First-principles data

Formula, Space group, System, Theory, Remark, Result
Ba2PbSnSe6, P4/mmm, -, GGA-PBEsol, doubtful, "near-Fermi-level density of states (DOS, window half-width ≈ 0.2 eV) 0.591 states/eV per atom"
rhombohedral AlFeO3, R32, -, r²SCAN, -, formation energy -2.45 eV/atom
tetragonal Al2Ga3InP6, P-4m2, -, GFN1-xTB (tight binding), -, elastic stiffness c44 46.07 GPa; ν_VRH 0.289; estimated Vickers hardness (empirical correlation) 5.311 GPa; isotropic aggregate VP 5.854 km/s; isotropic aggregate VS 3.190 km/s; Debye temperature (elastic) 374.8 K
orthorhombic CuAgO4, Imma, +1% [010] uniaxial strain, LDA, -, total magnetic moment per atom 0.01 μ_B/atom
monoclinic Cu7AuO4, P2/m, -, r²SCAN, doubtful: it includes the strain energy of another functional's geometry, formation energy -0.45 eV/atom
Nb2WMoS8, Pmm2, +1% biaxial strain in the (010) plane, r²SCAN, -, "near-Fermi-level density of states (DOS, window half-width ≈ 0.4 eV) 0.392 states/eV per atom"
rhombohedral Mg2Cd6S3Se5, R3m, -, PET-OMAD-S (machine-learned potential), -, incompressibility 71 GPa
SnSi3O8, P-4, -, LDA, doubtful, hole effective mass (harmonic mean over directions) 4.948 mₑ
monoclinic AlGa2SbAs2, Pm, -, r²SCAN, -, hole effective mass (harmonic mean over directions) 0.137 mₑ
orthorhombic Si2CGe, Pmm2, "[100], [001] shear strain component = +4.5%", GFN1-xTB (tight binding), -, "near-Fermi-level density of states (DOS, window half-width ≈ 0.2 eV) 0.103 states/eV per atom; strain energy Es 6.937 meV atom⁻¹; shearing stress (τ) 2.955 GPa"
orthorhombic Ti3TaSi4, Pmmm, -, r²SCAN, -, atomic volume 14.8 Å³/atom
Pb2HfNbO6, I4mm, at 5 GPa, GGA-PBEsol, -, "near-Fermi-level density of states (DOS, window half-width ≈ 0.2 eV) 0.408 states/eV per atom"
cubic Ni7Sm4Ge6, Im-3m, -, GGA-PBE, -, atomic volume 16.9 Å³/atom
KCdSb, P4/nmm, -3% biaxial strain in the (001) plane, LDA, -, atomic volume 28.5 Å³/atom
K2SnBr6, P21/c, -1% biaxial strain in the (001) plane, SevenNet-l3i5 (machine-learned potential), doubtful: it relaxed to a cell whose proportions differ from the given one's by over 8%, atomic volume 36.5 Å³/atom
TaVS5, Pmm2, +2.25% shear strain between [100] and [010], optB88-vdW, -, "near-Fermi-level density of states (DOS, window half-width ≈ 0.2 eV) 0.283 states/eV per atom; strain energy Es 0.836 meV atom⁻¹; shearing stress (τ) 0.484 GPa"
NiAs-type AlP, P63/mmc, "+1% biaxial strain in the (0001) plane, other dimensions held", GGA-PBE, -, "near-Fermi-level density of states (DOS, window half-width ≈ 0.2 eV) 0.158 states/eV per atom; Fermi-surface average of vF 6.032 10⁵ m/s; strain energy Es 2.535 meV atom⁻¹; average in-plane stress (σxx + σyy)/2 (tensile > 0) 2.262 GPa"
hexagonal GaHgS2, P-6m2, -, HSE, -, computed smallest valence-to-conduction band gap at the same k-point 0.482 eV
MgHgZn2S4, P3m1, -2.4% biaxial strain in the (0001) plane, GGA-PBE, -, a-axis length 3.886 Å; cell parameter along the c axis 13.34 Å; density 4.605 g cm⁻³; mean NN distance 2.385 Å; shortest Hg–neighbor distance in the first coordination shell 2.538 Å; longest Hg bond length in the first coordination shell 2.538 Å
Cs3AuS, P63/mmc, -, PBEsol+D3, -, computed smallest valence-to-conduction band gap at the same k-point 1.749 eV
monoclinic CrNb3Hf3N7, Cm, -, LDA, -, atomic volume 10.5 Å³/atom
cubic Ti2YLaSe6, Fm-3m, -, r²SCAN, -, "near-Fermi-level density of states (DOS, window half-width ≈ 0.2 eV) 0.499 states/eV per atom"
trigonal In3CuAg2Au9, P3m1, pressure: 8 GPa, GGA-PBE, -, atomic volume 19.3 Å³/atom
monoclinic SiGeP2O, P21, -, SevenNet-l3i5 (machine-learned potential), -, min. optical phonon freq. at Γ (imag. as negative) 80.13 cm⁻¹